First-principles data

[r2SCAN molecular dynamics] Si(110), with one H on each top Si atom, then modified (added HCl: 4.8 per nm²), recoil ejection of Cl from the surface, kick along the outward normal to the Cl atom, which has 1 Cl-Si bond to the surface and is outermost, 1.25 nm² cell at 0 K, one trajectory after a recoil of 4.766 eV, the departing fragment being the kicked atoms with any ligands that hung on them, less any that have broken away: decelerating force on the departing fragment at 10.27 fs = 2.21 eV/Å, decelerating force on the departing fragment at 22.5 fs = 2.60 eV/Å, decelerating force on the departing fragment at 37.9 fs = 2.57 eV/Å, decelerating force on the departing fragment at 62.1 fs = 2.79 eV/Å, decelerating force on the departing fragment at 106.1 fs = 1.69 eV/Å, decelerating force on the departing fragment at 178.22 fs = 0.91 eV/Å
[r2SCAN molecular dynamics] α-Al2O3(0001), initially bare, with O replaced by 2 Cl at 5.1 per nm², recoil ejection of AlCl from the surface, kick along the outward normal to the group fragment of 1 Al and 1 Cl as a whole with ligands that it shared with its neighbours, which has 2 Al-O, 2 Al-Cl and 1 Cl-Al bonds to the surface and whose Al lies 4.32 Å below the highest atom, 1.37 nm² cell at 0 K, one trajectory after a recoil of 9.972 eV, the departing fragment being the kicked atoms with any ligands that hung on them, less any that have broken away (remark: may be off, as the trajectory didn't conserve energy well): decelerating force on the departing fragment at 172.34 fs = 0.51 eV/Å, decelerating force on the departing fragment at 583.57 fs = 0.60 eV/Å, decelerating force on the departing fragment at 643.56 fs = 5.73 eV/Å, decelerating force on the departing fragment at 709.56 fs = 0.71 eV/Å